First-principles data

- dehydrated a-SiO2 (strained, exposed Si sites, 1.4 free OH nm⁻²), C atom (bonded to 3 H and C; one of 2 alike) of intact adsorbed acetylacetone (enol), areal coverage of 0.69 per square nanometer: HSE06 ΔSCF on r²SCAN+rVV10 geometries (remark: not checked against measurements; one small patch, and a learned potential made the glass; the surface is metastable, as it has a lower form; at best metastable, as a reacted form is lower) ΔBE(C 1s) vs. C bonded to 3 H and C in Hacac(g) (heavy neighbor at 1.50 Å) 0.43 eV
- clean β-Si3N4(0001) surface, C atom (in C2H3O; bonded to 3 H and C) of reacted acetic acid (split into C2H3O (on N and Si) and OH (on Si)), areal coverage of 0.67 per square nanometer: HSE06 ΔSCF on r²SCAN+rVV10 geometries (remark: not checked against measurements; the surface is metastable, as it has a lower form; other products may be lower) chemical shift ΔE_b of the carbon 1s binding energy relative to carbon bonded to 3 hydrogen atoms and to carbon in AcOH vapour -0.32 eV
- uncovered (110) face of molybdenum, C atom (in C2H6Al; bonded to 3 H and Al, and to Mo of the surface) of the adsorbed product of the step AlMe3 → AlMe2* + Me*, areal coverage of 0.89 per square nanometer: RPBE ΔSCF on r²SCAN+rVV10 geometries (remark: not checked against measurements; the product may have lower forms) C 1s CLS (reference: C bonded to 3 H and Al in TMAl gas, WF of the adsorbate-free surface added) -1.49 eV
- dimerized (100) surface of Si0.5Ge0.5 with (2×1) periodicity and one hydrogen atom adsorbed on each dimer atom, C atom (in C4F6; bonded to 2 F and C, and to Ge of the surface) of reacted hexafluorobutadiene (inserted into a surface Ge-Si bond), areal coverage of 0.82 per square nanometer: r²SCAN ΔSCF on r²SCAN+rVV10 geometries (remark: not checked against measurements; one random arrangement of the alloy; other products may be lower) chemical shift ΔE_b of the carbon 1s binding energy relative to carbon bonded to 2 fluorine atoms and to carbon in C4F6 vapour -2.63 eV, initial-state contribution to the C 1s core-level shift relative to C bonded to 2 F and C in gas-phase C4F6 -0.57 eV, C 1s final-state shift vs. C with 2 F and one C as nearest neighbors in C4F6 vapor -2.06 eV
- clean (110)-oriented NiAl surface, C atom (in CO; bonded to O, and to Ni of the surface) of reacted Mo(CO)6 (split into C5MoO5 (on Al and Ni) and CO (on Ni)), areal coverage of 1.08 per square nanometer: r²SCAN ΔSCF on r²SCAN+rVV10 geometries (remark: not checked against measurements; other products may be lower) C 1s core-level shift (work function of the adsorbate-free surface added) with respect to C bound to O and Mo in gaseous molybdenum hexacarbonyl -2.43 eV, initial-state part of the C 1s shift (relative to C bonded to O and Mo in gaseous hexacarbonylmolybdenum, after adding the adsorbate-free surface's work function) 0.23 eV, final-state (screening) part of the C 1s shift (relative to C bonded to O and Mo in gaseous hexacarbonylmolybdenum, after adding the adsorbate-free surface's work function) -2.66 eV
- clean α-Al2O3(0001) surface, C atom (in C4H10Ga; bonded to 2 H, C and Ga, and to Al of the surface) of reacted GaEt3 (split into C4H10Ga (on Al and O) and C2H5 (on Al)), areal coverage of 0.73 per square nanometer: r²SCAN ΔSCF on r²SCAN+rVV10 geometries (remark: not checked against measurements; other products may be lower) core-level C 1s binding-energy shift (relative to C bonded to 2 H, C and Ga in gaseous GaEt3) 0.05 eV, initial-state part of the C 1s shift (relative to C bonded to 2 H, C and Ga in gaseous GaEt3) 0.97 eV, final-state (screening) part of the C 1s shift (relative to C bonded to 2 H, C and Ga in gaseous GaEt3) -0.92 eV
- Ru(0001)-(2×2) with 0.25 ML of O in hcp sites, C atom (in C7H9Ru; bonded to 3 H and C) of the adsorbed product of the step Ru(EtCp)2 → Ru(EtCp)* + EtCp*, areal coverage of 0.99 per square nanometer: r²SCAN ΔSCF on r²SCAN+rVV10 geometries (remark: not checked against measurements; the product may have lower forms) core-level C 1s binding-energy shift (relative to C bonded to 3 H and C in gaseous Ru(EtCp)2, after adding the adsorbate-free surface's work function) -0.13 eV, initial-state part of the C 1s shift (relative to C bonded to 3 H and C in gaseous Ru(EtCp)2, after adding the adsorbate-free surface's work function) 1.61 eV, final-state (screening) part of the C 1s shift (relative to C bonded to 3 H and C in gaseous Ru(EtCp)2, after adding the adsorbate-free surface's work function) -1.74 eV
- clean (-111)-oriented monoclinic HfO2 surface, C atom (in C9H17HfN2; bonded to H, 2 C and Hf; one of 5 alike) of the adsorbed product of the step HfCp(NMe2)3 → Hf(C5H5)(NMe2)2* + NMe2*, areal coverage of 0.76 per square nanometer: PBEsol ΔSCF on r²SCAN+rVV10 geometries (remark: not checked against measurements; the product may have lower forms) C 1s binding energy shift relative to C bonded to H, 2 C and Hf in gas-phase HfCp(NMe2)3 0.07 eV
- clean C54 TiSi2(001) surface, C atom (in C2H6NSn; bonded to 3 H and N) of reacted Sn(NMe2)4 (split into C2H6NSn (on Si and Ti), 2 × C2H6N (on Ti) and C2H6N (on Si)), areal coverage of 0.64 per square nanometer: RPBE ΔSCF on r²SCAN+rVV10 geometries (remark: not checked against measurements; the thin slab distorts; the surface is metastable, as it has a lower form; other products may be lower; the hole is probably overscreened in this small cell; a charge-transfer final state, so the main line may lie higher) vacuum-referenced C 1s binding-energy shift (using the adsorbate-free surface work function) relative to C bonded to 3 H and N in gaseous Sn(NMe2)4 -1.24 eV
- Cl/Si(111) (1 ML, one Cl on each top Si), C atom (in C2H6In; bonded to 3 H and In; one of 2 alike) of reacted InMe3 (split into C2H6ClIn (with Cl from the slab, with no bond to the surface) and CH3 (on Si)), areal coverage of 0.87 per square nanometer: HSE06 ΔSCF on r²SCAN+rVV10 geometries (remark: not checked against measurements; other products may be lower) C 1s core-electron binding energy shift (ΔCEBE) from C attached to 3 H and one In in gaseous Me3In -0.54 eV
- clean (110)-oriented GaAs surface, C atom (in C2H5Zn; bonded to 2 H, C and Zn) of reacted ZnEt2 (split into C2H5Zn (on As) and C2H5 (on Ga)), areal coverage of 0.74 per square nanometer: PBEsol ΔSCF on r²SCAN+rVV10 geometries (remark: not checked against measurements; other products may be lower) core-level C 1s binding-energy shift (relative to C bonded to 2 H, C and Zn in gaseous ZnEt2) -0.91 eV
- 4H-SiC (P6_3mc), Ta in an interstitial position (Ta_i), 4H polytype, charge -1, atom: C with 4 Si at 1.86 to 2.03 Å and 1 Ta at 2.37 Å, 2.4 Å from the defect: HSE06 ΔSCF on r²SCAN geometries (remark: such values missed their lab check) ΔE_B(C 1s) relative to the same site in the perfect lattice -0.07 eV, C 1s core-level shift with respect to the site-averaged pristine bulk value -0.04 eV
- clean (10-10)-oriented AlN surface, C atom (in C3H9Si; bonded to 3 H and Si, and to Al of the surface) of reacted SiMe4 (split into C3H9Si (on Al and N) and CH3 (on Al)), areal coverage of 1.08 per square nanometer: PBEsol ΔSCF on r²SCAN+rVV10 geometries (remark: not checked against measurements; other products may be lower) core-level C 1s binding-energy shift (relative to C bonded to 3 H and Si in gaseous SiMe4) 0.04 eV